According to harmonic transition-state theory on RPBE//rev-vdW-DF2, the reaction RhCl(CO)2* → RhCl(CO)* + CO* on Al/Rh-terminated RhAl(110) precovered with 11.9 H per nm² (1.01 nm² cell) (remark: the saddle has no imaginary mode on a rigid slab; may be too fast, as any rise to the separated fragments isn't counted) has a base-10 logarithm of the forward reaction rate constant in s⁻¹ at 200 °C of 3.7, a base-10 logarithm of the forward reaction rate constant in s⁻¹ at 300 °C of 5.4, a base-10 logarithm of the forward reaction rate constant in s⁻¹ at 400 °C of 6.5 and a log10(reaction probability per collision from the gas) at 300 °C, site blocking by the layer ignored of 0.0. According to harmonic transition-state theory on optB88-vdW//rev-vdW-DF2, the SiH3N(CH3)2* → SiH2N(CH3)2* + H* step on NiSi(111) with Ni/Si termination and a dmap precoverage of 1.9 nm⁻² (1.54 nm² cell, dmap: 1-dimethylamino-2-propoxide) (remark: the same calculation in rev-vdW-DF2 missed its lab check on clean surfaces' barriers; an adsorbed state may be short-lived; the layer has a lower arrangement that the search missed; may be too fast, as any rise to the separated fragments isn't counted) has a base-10 logarithm of the forward reaction rate constant in s⁻¹ at 200 °C of 11.0, a base-10 logarithm of the forward reaction rate constant in s⁻¹ at 300 °C of 11.3 and a base-10 logarithm of the forward reaction rate constant in s⁻¹ at 400 °C of 11.6. According to harmonic transition-state theory on RPBE//rev-vdW-DF2, the HBr* + O* → OH* + Br* step on the mixed Mo/Si-terminated tetragonal MoSi2 (110) surface has a log10 of the site-normalized forward rate constant in s⁻¹ at unit coverages, 200 °C of 9.9, a log10 of the site-normalized forward rate constant in s⁻¹ at unit coverages, 300 °C of 10.3, a log10 of the site-normalized forward rate constant in s⁻¹ at unit coverages, 400 °C of 10.6 and a log₁₀(k_−1/s⁻¹), reverse step, per site with θ = 1 for each reacting adsorbate, T = 300 °C of 4.0. According to harmonic transition-state theory on r²SCAN+rVV10//rev-vdW-DF2, the reaction RhCp(CO)2* → RhCp(CO)* + CO* on Rh(111) precovered with 5.7 CO per nm² (1.57 nm² cell) (remark: the same calculation in rev-vdW-DF2 missed its lab check on clean surfaces' barriers; the slab's lower magnetic state isn't used; may be too fast, as any rise to the separated fragments isn't counted) has a base-10 logarithm of the forward reaction rate constant in s⁻¹ at 200 °C of 12.6, a base-10 logarithm of the forward reaction rate constant in s⁻¹ at 300 °C of 12.6, a base-10 logarithm of the forward reaction rate constant in s⁻¹ at 400 °C of 12.6 and a log10(reaction probability per collision from the gas) at 300 °C, site blocking by the layer ignored of 0.0. At the harmonic transition-state theory on optB88-vdW//rev-vdW-DF2 level, the Si3H8* → SiH3SiHSiH3* + H* step on Co/Si-terminated CoSi(100) carrying 0.6 preadsorbed 1,4-diisopropyl-1,4-diazabutadiene (iPr-dad) ligands per nm² (1.56 nm² cell, iPr-dad: 1,4-diisopropyl-1,4-diazabutadiene) (remark: the same calculation in rev-vdW-DF2 missed its lab check on clean surfaces' barriers; an adsorbate has partly split; an adsorbed state may be short-lived; it may split as it lands) shows a base-10 logarithm of the forward reaction rate constant in s⁻¹ at 200 °C of 10.3, a base-10 logarithm of the forward reaction rate constant in s⁻¹ at 300 °C of 10.9 and a base-10 logarithm of the forward reaction rate constant in s⁻¹ at 400 °C of 11.3. At the harmonic transition-state theory on rev-vdW-DF2 level, the reaction Cu(acac)2* → Cu(acac)* + acac* on Al-terminated θ-CuAl2(001) precovered with 1.1 acac per nm² (1.83 nm² cell, acac: acetylacetonate) (remark: this method missed its lab check on clean surfaces' barriers; it may split as it lands; the saddle has no imaginary mode on a rigid slab; may be too fast, as any rise to the separated fragments isn't counted) shows a base-10 logarithm of the forward reaction rate constant in s⁻¹ at 200 °C of 11.7, a base-10 logarithm of the forward reaction rate constant in s⁻¹ at 300 °C of 11.8 and a base-10 logarithm of the forward reaction rate constant in s⁻¹ at 400 °C of 11.9. At the harmonic transition-state theory on r²SCAN+rVV10//rev-vdW-DF2 level, Ir(CH2CHCH2)3* dissociation into Ir(CH2CHCH2)2* and CH2CHCH2* on Ir(111) with 5.6 preadsorbed CO per nm² (1.61 nm² cell) (remark: the same calculation in rev-vdW-DF2 missed its lab check on clean surfaces' barriers; the barrier may be too high, as the path starts above the reactants' lowest state; no saddle was found on the path; may be too fast, as any rise to the separated fragments isn't counted) shows a base-10 logarithm of the forward reaction rate constant in s⁻¹ at 200 °C of 8.2, a base-10 logarithm of the forward reaction rate constant in s⁻¹ at 300 °C of 9.2 and a base-10 logarithm of the forward reaction rate constant in s⁻¹ at 400 °C of 10.0. At the harmonic transition-state theory on rev-vdW-DF2 level, the reaction Ru(CH2CHCHCH2)(PhEt)* → Ru(PhEt)* + CH2CHCHCH2* on Ru(10-15) precovered with 5.9 NH per nm² (1.69 nm² cell, PhEt: ethylbenzene) (remark: this method missed its lab check on clean surfaces' barriers; the layer rearranges into a higher form than its reference, and a lower one may exist; the search may have missed a lower arrangement of the layer; may be too fast, as any rise to the separated fragments isn't counted) shows a base-10 logarithm of the forward reaction rate constant in s⁻¹ at 200 °C of 7.9, a base-10 logarithm of the forward reaction rate constant in s⁻¹ at 300 °C of 8.8, a base-10 logarithm of the forward reaction rate constant in s⁻¹ at 400 °C of 9.4 and a log10(reaction probability per collision from the gas) at 300 °C, site blocking by the layer ignored of 0.0. According to harmonic transition-state theory on rev-vdW-DF2, the reaction H2* + F* → HF* + H* on Mo(321) precovered with 10.8 F per nm² (1.11 nm² cell) (remark: this method missed its lab check on clean surfaces' barriers) has a log10 of the site-normalized forward rate constant in s⁻¹ at unit coverages, 200 °C of 0.8, a log10 of the site-normalized forward rate constant in s⁻¹ at unit coverages, 300 °C of 2.4, a log10 of the site-normalized forward rate constant in s⁻¹ at unit coverages, 400 °C of 3.5 and a log₁₀(k_−1/s⁻¹), reverse step, per site with θ = 1 for each reacting adsorbate, T = 300 °C of 6.8. According to harmonic transition-state theory on r²SCAN+rVV10//rev-vdW-DF2, the reaction between adsorbed Al(CH3CH(CH2)CH3)3 and adsorbed RuCl4 yielding Al(CH3CH(CH2)CH3)3Cl and RuCl3 adsorbates on aluminum-terminated RuAl(100) (remark: the same calculation in rev-vdW-DF2 missed its lab check on barriers; a lower minimum lies just before the saddle; further bonds break past the saddle) has a log10 of the site-normalized forward rate constant in s⁻¹ at unit coverages, 200 °C of 8.3, a log10 of the site-normalized forward rate constant in s⁻¹ at unit coverages, 300 °C of 9.0 and a log10 of the site-normalized forward rate constant in s⁻¹ at unit coverages, 400 °C of 9.5. According to harmonic transition-state theory on r²SCAN+rVV10//rev-vdW-DF2, the fragmentation of adsorbed Ni(C2H4)Cl into NiCl and C2H4 adspecies on Al-terminated Ni2Al3(10-11) (remark: the same calculation in rev-vdW-DF2 missed its lab check on barriers; a bond is so stretched that an adsorbate may be little more than its pieces; the barrier may be too low, as DFT didn't follow the whole path) has a base-10 logarithm of the forward reaction rate constant in s⁻¹ at 200 °C of 4.0, a base-10 logarithm of the forward reaction rate constant in s⁻¹ at 300 °C of 5.6 and a base-10 logarithm of the forward reaction rate constant in s⁻¹ at 400 °C of 6.6. At the harmonic transition-state theory on optB88-vdW//rev-vdW-DF2 level, the reaction Zr(cyclo[C(CH2)CHCHCHCH])* → Zr* + cyclo[C(CH2)CHCHCHCH]* on Al-terminated D023-ZrAl3(110) (remark: the same calculation in rev-vdW-DF2 missed its lab check on barriers; a much lower path may exist) shows a base-10 logarithm of the forward reaction rate constant in s⁻¹ at 200 °C of -13.1, a base-10 logarithm of the forward reaction rate constant in s⁻¹ at 300 °C of -8.6, a base-10 logarithm of the forward reaction rate constant in s⁻¹ at 400 °C of -5.4 and a log₁₀(k_−1/s⁻¹), reverse step, per site with θ = 1 for each reacting adsorbate, T = 300 °C of 7.6. According to harmonic transition-state theory on RPBE//rev-vdW-DF2, the reaction SiH3CH3* → CH3* + SiH3* on Si-terminated MnP-type RhSi(011) (b < a < c) with 12.6 Si per nm² preadsorbed (1.58 nm² cell) (remark: the search may have missed a lower arrangement of the layer; the reactant is unbound in this method, so this means little) has a base-10 logarithm of the forward reaction rate constant in s⁻¹ at 200 °C of -7.3, a base-10 logarithm of the forward reaction rate constant in s⁻¹ at 300 °C of -4.0 and a base-10 logarithm of the forward reaction rate constant in s⁻¹ at 400 °C of -1.7. At the harmonic transition-state theory on optB88-vdW//rev-vdW-DF2 level, the reaction Al(hfac)(CH3)2* → Al(hfac)(CH3)* + CH3* on Al/Cu-terminated η2-CuAl(001) (axes b < c < a) (hfac: hexafluoroacetylacetonate) (remark: the same calculation in rev-vdW-DF2 missed its lab check on barriers) shows a base-10 logarithm of the forward reaction rate constant in s⁻¹ at 200 °C of 6.5, a base-10 logarithm of the forward reaction rate constant in s⁻¹ at 300 °C of 7.6, a base-10 logarithm of the forward reaction rate constant in s⁻¹ at 400 °C of 8.4, a log₁₀(k_−1/s⁻¹), reverse step, per site with θ = 1 for each reacting adsorbate, T = 300 °C of 1.6 and a log10 γ at 300 °C, γ = reaction probability per gas-surface collision of 0.0. According to harmonic transition-state theory on RPBE//rev-vdW-DF2, the elementary step SiH2I2* → SiH2I* + I* on C54-phase TiSi2(111) (Si termination) with I pre-adsorbed at 5.9 per nm² (1.36 nm² cell) (remark: the layer has a lower arrangement that the search missed; the surface itself rearranges; the reactant is unbound in this method, so this means little) has a base-10 logarithm of the forward reaction rate constant in s⁻¹ at 200 °C of -10.5, a base-10 logarithm of the forward reaction rate constant in s⁻¹ at 300 °C of -6.6 and a base-10 logarithm of the forward reaction rate constant in s⁻¹ at 400 °C of -3.9. At the harmonic transition-state theory on optB88-vdW//rev-vdW-DF2 level, cyclo[C(CH3)(SiH2)CHCHCHCH]* dissociating to (MeCp)* + SiH2* on the silicon-terminated HfSi(210) surface (axes b < c < a) (remark: the same calculation in rev-vdW-DF2 missed its lab check on barriers) shows a base-10 logarithm of the forward reaction rate constant in s⁻¹ at 200 °C of 11.3, a base-10 logarithm of the forward reaction rate constant in s⁻¹ at 300 °C of 11.9, a base-10 logarithm of the forward reaction rate constant in s⁻¹ at 400 °C of 12.2 and a log₁₀(k_−1/s⁻¹), reverse step, per site with θ = 1 for each reacting adsorbate, T = 300 °C of 3.2. At the harmonic transition-state theory on RPBE//rev-vdW-DF2 level, the elementary step Ni(CO)3* + * → Ni(CO)2* + CO* on Ni(111) (remark: no saddle was found on the path) shows a base-10 logarithm of the forward reaction rate constant in s⁻¹ at 200 °C of 13.0, a base-10 logarithm of the forward reaction rate constant in s⁻¹ at 300 °C of 13.1 and a base-10 logarithm of the forward reaction rate constant in s⁻¹ at 400 °C of 13.1. According to harmonic transition-state theory on r²SCAN+rVV10//rev-vdW-DF2, the reaction CO2* → CO* + O* on Ru/Si-terminated CsCl-type RuSi(110) precovered with 6.2 CO per nm² (0.97 nm² cell) (remark: the same calculation in rev-vdW-DF2 missed its lab check on clean surfaces' barriers) has a base-10 logarithm of the forward reaction rate constant in s⁻¹ at 200 °C of 10.4, a base-10 logarithm of the forward reaction rate constant in s⁻¹ at 300 °C of 10.5, a base-10 logarithm of the forward reaction rate constant in s⁻¹ at 400 °C of 10.5 and a log₁₀(k_−1/s⁻¹), reverse step, per site with θ = 1 for each reacting adsorbate, T = 300 °C of 2.7. At the harmonic transition-state theory on r²SCAN+rVV10//rev-vdW-DF2 level, the reaction Ni(tmeda)Cl2* → Ni(tmeda)Cl* + Cl* on Al/Ni-terminated NiAl(110) precovered with 5.5 C2H5 per nm² (1.64 nm² cell, tmeda: tetramethylethylenediamine) (remark: the same calculation in rev-vdW-DF2 missed its lab check on clean surfaces' barriers; the layer has a lower arrangement that the search missed; the saddle has no imaginary mode on a rigid slab; the layer rearranges into a higher form than its reference, and a lower one may exist; the search may have missed a lower arrangement of the layer; may be too fast, as any rise to the separated fragments isn't counted; may be bound too weakly, as this method favours another spin) shows a base-10 logarithm of the forward reaction rate constant in s⁻¹ at 200 °C of 7.2, a base-10 logarithm of the forward reaction rate constant in s⁻¹ at 300 °C of 8.2 and a base-10 logarithm of the forward reaction rate constant in s⁻¹ at 400 °C of 8.9. According to harmonic transition-state theory on rev-vdW-DF2, the surface reaction TaF5* + H* ⟶ TaF4* + HF* over Si-terminated TaSi2(10-12) with 13.8 nm⁻² of preadsorbed H (1.53 nm² cell) (remark: this method missed its lab check on clean surfaces' barriers; the surface itself rearranges; the barrier may be too high, as the path starts above the reactants' lowest state; the layer rearranges into a higher form than its reference, and a lower one may exist; the barrier may be too low, as DFT didn't follow the whole path; DFT didn't follow the whole path; may be too fast, as any rise to the separated fragments isn't counted) has a log10 of the site-normalized forward rate constant in s⁻¹ at unit coverages, 200 °C of -9.0, a log10 of the site-normalized forward rate constant in s⁻¹ at unit coverages, 300 °C of -5.2 and a log10 of the site-normalized forward rate constant in s⁻¹ at unit coverages, 400 °C of -2.5. According to harmonic transition-state theory on r²SCAN+rVV10//rev-vdW-DF2, the reaction Pt(MeCp)(CH3)2* → Pt(CH3)2* + (MeCp)* on Pt(111) (remark: the same calculation in rev-vdW-DF2 missed its lab check on barriers; an adsorbate's ring lies on the surface, and has nearly left its metal) has a base-10 logarithm of the forward reaction rate constant in s⁻¹ at 200 °C of 9.3, a base-10 logarithm of the forward reaction rate constant in s⁻¹ at 300 °C of 10.1 and a base-10 logarithm of the forward reaction rate constant in s⁻¹ at 400 °C of 10.7. According to harmonic transition-state theory on rev-vdW-DF2, the reaction Zr(CH3O)(MeCp)2(CH3)* → Zr(CH3O)(MeCp)2(CH2)* + H* on Si-terminated ZrSi2(021) (axes c < a < b) (remark: this method missed its lab check on barriers) has a base-10 logarithm of the forward reaction rate constant in s⁻¹ at 200 °C of 6.5, a base-10 logarithm of the forward reaction rate constant in s⁻¹ at 300 °C of 7.6, a base-10 logarithm of the forward reaction rate constant in s⁻¹ at 400 °C of 8.5, a log₁₀(k_−1/s⁻¹), reverse step, per site with θ = 1 for each reacting adsorbate, T = 300 °C of -0.4 and a log10 γ at 300 °C, γ = reaction probability per gas-surface collision of -0.3. According to harmonic transition-state theory on rev-vdW-DF2, the reaction SiH2Cl2* → SiH2Cl* + Cl* on Si-terminated CoSi2(111) precovered with 4.0 (Cp) per nm² (1.49 nm² cell) (remark: this method missed its lab check on clean surfaces' barriers; the layer has a lower arrangement that the search missed; the barrier may be too low, as DFT didn't follow the whole path) has a base-10 logarithm of the forward reaction rate constant in s⁻¹ at 200 °C of -5.1, a base-10 logarithm of the forward reaction rate constant in s⁻¹ at 300 °C of -1.9, a base-10 logarithm of the forward reaction rate constant in s⁻¹ at 400 °C of 0.3 and a log10(reaction probability per collision from the gas) at 300 °C, site blocking by the layer ignored of -14.2. According to harmonic transition-state theory on r²SCAN+rVV10//rev-vdW-DF2, the decomposition of surface-bound TaCl5 to surface-bound TaCl4 and Cl on Al-terminated Al3Ta(110) bearing an Cl precoverage of 7.2 per nm² (1.4 nm² cell) (remark: the same calculation in rev-vdW-DF2 missed its lab check on clean surfaces' barriers; the surface itself rearranges; the layer rearranges into a lower form than its reference; the barrier may be far too high, as the path may not begin at the reactant's lowest pose; counts from the reactant's rearranged layer; may include a further rebuilding of the surface; DFT didn't follow the whole path; may be too fast, as any rise to the separated fragments isn't counted) has a base-10 logarithm of the forward reaction rate constant in s⁻¹ at 200 °C of -1.7, a base-10 logarithm of the forward reaction rate constant in s⁻¹ at 300 °C of 0.7 and a base-10 logarithm of the forward reaction rate constant in s⁻¹ at 400 °C of 2.4.